{"formula": "zirconium-doped wurtzite ZnO (4.17% of the cation sites) with 4.17% compensating cation vacancies", "case": "zero external stress, random alloy modelled by one Zn₄₄Zr₂O₄₈ SQS, no domain walls", "xc": "LDA", "remark": "not checked against measurements", "stiffness matrix element C11 [GPa]": 192, "stiffness matrix element C12 [GPa]": 120, "stiffness matrix element C13 [GPa]": 106, "stiffness matrix element C33 [GPa]": 181, "stiffness matrix element C44 [GPa]": 35}
{"formula": "Pca2₁ Hf₀.₅Zr₀.₅O₂ with 12.5% Eu on cation sites, compensated by vacancies on 3.12% of O sites", "case": "zero external stress, one Hf₁₄Zr₁₄Eu₄O₆₂ SQS supercell, one domain, index 1 for the long axis and 3 for the polar axis, pointing along P relative to fluorite", "xc": "HSE", "remark": "not checked against measurements", "stiffness matrix element C11 [GPa]": 304, "stiffness matrix element C22 [GPa]": 376, "stiffness matrix element C33 [GPa]": 379, "stiffness matrix element C23 [GPa]": 129, "stiffness matrix element C13 [GPa]": 100, "stiffness matrix element C12 [GPa]": 130}
{"formula": "polar orthorhombic (Pca21) Hf0.5Zr0.5O2 with Y on 3.12% of the cation sites and F on 1.56% of the anion sites", "case": "stress-free, one quasi-random Zr16Hf15YO63F cell, single domain, axis 1 the long one and 3 along the polarization as counted from fluorite", "xc": "GGA-PBEsol", "remark": "not checked against measurements", "stiffness matrix element C11 [GPa]": 372, "stiffness matrix element C22 [GPa]": 382, "stiffness matrix element C33 [GPa]": 372, "stiffness matrix element C23 [GPa]": 128, "stiffness matrix element C13 [GPa]": 115, "stiffness matrix element C12 [GPa]": 148}
{"formula": "wurtzite ZnO doped with Na on 8.33% of cation sites and charge-compensated by vacancies on 4.17% of the O sites", "case": "zero external stress, random alloy modelled by one Zn₄₄Na₄O₄₆ SQS, no domain walls", "xc": "r2SCAN+rVV10", "remark": "not checked against measurements", "stiffness matrix element C11 [GPa]": 165, "stiffness matrix element C12 [GPa]": 104, "stiffness matrix element C13 [GPa]": 91, "stiffness matrix element C33 [GPa]": 175, "stiffness matrix element C44 [GPa]": 30}
{"formula": "orthorhombic Pca2_1 Hf₀.₅Zr₀.₅O₂:Sr (3.12% of cation sites) with compensating vacancies on 1.56% and additional uncompensated vacancies on 3.12% of the O sites", "case": "zero external stress, one Zr₁₆Hf₁₅SrO₆₁ SQS supercell, one domain, index 1 for the long axis and 3 for the polar axis, pointing along P relative to fluorite", "xc": "LDA", "remark": "not checked against measurements", "stiffness matrix element C11 [GPa]": 382, "stiffness matrix element C22 [GPa]": 379, "stiffness matrix element C33 [GPa]": 361, "stiffness matrix element C23 [GPa]": 133, "stiffness matrix element C13 [GPa]": 132, "stiffness matrix element C12 [GPa]": 160}
{"formula": "wurtzite GaN with Ca on 25% of the cation sites and Nb on 12.5% of the cation sites", "case": "stress-free, one quasi-random Ga30Ca12Nb6N48 cell, single domain", "xc": "HSE", "remark": "not checked against measurements", "stiffness matrix element C11 [GPa]": 221, "stiffness matrix element C12 [GPa]": 103, "stiffness matrix element C13 [GPa]": 80, "stiffness matrix element C33 [GPa]": 142, "stiffness matrix element C44 [GPa]": 43}
{"formula": "Cd-substituted wurtzite ZnO (25% cation-site substitution)", "case": "(0001) thin film under 0% biaxial strain, one quasirandom Zn₃₆Cd₁₂O₄₈ supercell, monodomain state", "xc": "LDA", "remark": "not checked against measurements; the gap is narrow, which makes responses unsure", "stiffness matrix element C11 [GPa]": 196, "stiffness matrix element C12 [GPa]": 131, "stiffness matrix element C13 [GPa]": 118, "stiffness matrix element C33 [GPa]": 200, "stiffness matrix element C44 [GPa]": 31}